DFT results

Formula  Space group  Case  Theory  Remark  Result
BaTiAs2O8  C2/m, monoclinic  Si replacing As, 1 out of 8  DFT-HSE06  doubtful: two programs disagree under PBEsol  energy of substitution -2.33 eV
Cd2Zn4S5Se  Cm, monoclinic  neutral vacancy on the Cd sublattice (next to 2 S and 2 Se), 36-atom supercell, referenced to the pure elements  DFT (LDA)  doubtful: it includes the strain energy of another functional's geometry  energy of formation 3.37 eV
CrIn2SbO8  Cmmm, orthorhombic  Cl replacing O (next to 1 Cr), 1 out of 16  DFT-r2SCAN  doubtful: the cells may differ in a second way, such as a distortion that only some of them made, so their differences needn't come from the stated change  calculated largest E_g near the Fermi energy 0.586 eV; calculated highest occupied to lowest unoccupied eigenvalue gap 0.238 eV
NbSi4C5  I-4m2, tetragonal  neutral Si-on-Nb antisite, 50-site supercell  GFN1-xTB (tight binding)  doubtful: the cells may differ in a second way, such as a distortion that only some of them made, so their differences needn't come from the stated change  DOS within ~0.4 eV of E_F 0.260 states/eV per atom
Rb2Co2NiS4  Fmmm, orthorhombic  neutral vacancy on the Ni sublattice, 36-site supercell  r²SCAN+rVV10  -  total spin moment per cell 10 μ_B; maximum spin magnetic moment on a single atom 1.212 μ_B
Sc2S3 (scandium sesquisulfide)  R-3, rhombohedral  neutral interstitial Sc, 30-site supercell  OFR2  doubtful  total spin moment per cell 0.125 μ_B; maximum spin magnetic moment on a single atom 0.039 μ_B
(10-10) FrRb2Br3 surface  P-3m1, trigonal  12.8 Å slab  DFT-r2SCAN  -  IP 4.99 eV
GaAl6Sb7  R3m, rhombohedral  neutral vacancy on the Sb sublattice (site 2 of 7), 42-atom supercell, referenced to the pure elements  PET-OMat-S (machine-learned potential)  -  energy of formation 3.22 eV
(110) TiNi3Zn2 surface  P4/mmm, tetragonal  7.7 Å slab  MACE-MPA-0 (machine-learned potential)  -  E_surf 1.57 J/m2
SrTa3O6  R3m, rhombohedral  neutral vacancy on the Sr sublattice, 50-site supercell  BLYP  -  DOS within ~0.4 eV of E_F 0.416 states/eV per atom
GdCu2Si2  I4/mmm  (100) surface, 4.0 Å film  TM  -  spin polarization P close to the Fermi level 18.05 %; maximum spin magnetic moment on a single atom 6.782 μ_B
Ta5Pt  C2/m  (110) surface, 6.3 Å film  DFT-r2SCAN  -  E_vac − E_F 3.88 eV
(100) CrIr2Rh surface  I-4m2, tetragonal  7.5 Å slab  MS0  -  E_vac − E_F 5.03 eV
IrGe4  P3121, trigonal  Ca replacing Ir, 1 out of 6  DFT-PBEsol  -  energy of substitution 2.18 eV
TaC (tantalum monocarbide)  P63/mmc, hexagonal  Mo replacing Ta, 1 out of 18  DFT-PBEsol  -  energy of substitution 0.74 eV
beta-Mn-type Mo3Al2C  -  Hg replacing Al, 1 out of 8  optB86b-vdW  doubtful: it includes the strain energy of another functional's geometry  energy of substitution 1.02 eV
Al3PAs2  Cmc21, orthorhombic  -  DFT-PBEsol  -  heat of formation -0.48 eV atom⁻¹
RhNiAl2  P4/mmm, tetragonal  -  DFT-r2SCAN  -  DOS within ~0.4 eV of E_F 0.444 states/eV per atom
Mn3Ga2Al2  -  (100) film, about 8 Å thick (on the ordered crystal's own axes), with Tl for the outermost Al  DFT-r2SCAN  -  net magnetic moment μ 1.41 Bohr magnetons per atom
Ti6Ga2C  Fm-3m, cubic  Si replacing Ga, 1 out of 8  DFT-PBEsol  doubtful: the average over energy may be far from the value at the Fermi level itself, and can even change the other way  spin polarization P close to the Fermi level -1.04 %
BaV2F6  P-31m, trigonal  neutral vacancy on the F sublattice, 27-atom supercell, referenced to the pure elements  DFT-r2SCAN  not the ground state  energy of formation 6.13 eV
Li4CuNBr2  Immm  (100) surface, 5.5 Å film  PET-OMAD-S (machine-learned potential)  -  E_surf 0.85 J/m2
Bi5SbS3Te6  Cm, monoclinic  2D sheet, 2-layer  HSE06+D3(BJ)  doubtful  IP 5.05 eV
ordered Sn0.5Ge0.5S0.5Se1.5  P21/m, monoclinic  -  OFR2  -  electron effective mass 0.41 m₀
LaYO3 (lanthanum yttrium oxide)  P-6m2, hexagonal  -  DFT-PBEsol  -  arithmetic mean of the Voigt and Reuss shear moduli 37.43 GPa; Hill-averaged Young's modulus 100.5 GPa; elastic modulus C11 137.9 GPa; elastic modulus C12 90.12 GPa; elastic modulus C13 52.97 GPa; elastic modulus C33 326.7 GPa
(110) cubic calcium hexafluorozirconate surface  Fm-3m, cubic  12.0 Å slab  OFR2  -  calculated lowest direct bandgap 5.834 eV
Y3ScRh4Te4  P-43m, cubic  -  DFT-HSE06  -  heat of formation -1.41 eV atom⁻¹
Y2Cu6Al  P-3m1  (11-20) surface, 10.7 Å film  BLYP  doubtful: it includes the strain energy of another functional's geometry  E_surf 1.13 J/m2
Ba2PtSi  R3m, rhombohedral  -  r²SCAN-L  -  DOS within ~0.2 eV of E_F 0.735 states/eV per atom; Fermi-surface average of v_F 2.746 10⁵ m/s
LuMn4Al8  C2/m, monoclinic  Pb replacing Al (14-fold site), 1 out of 16  r²SCAN+rVV10  -  energy of substitution 1.85 eV
CdZn3Se2Te2  Amm2  neutral Zn vacancy (site 2 of 2), 32-atom cell  DFT (LDA)  -  calculated largest E_g near the Fermi energy 0.605 eV; calculated highest occupied to lowest unoccupied eigenvalue gap 0.000 eV
LaZnAl2Si  I4mm, tetragonal  neutral La-on-Al antisite, 25-atom supercell, referenced to the pure elements  BEEF-vdW  doubtful: it includes the strain energy of another functional's geometry  energy of formation 1.89 eV